Computed values

- Mn(BF4)F in C2/c, No. 15: r2SCAN+U magnetic moment per atom 0.00 μB/atom
- Ti5Sn3 in P63/mcm, No. 193: r2SCAN+rVV10 magnetic moment per atom 0.00 μB/atom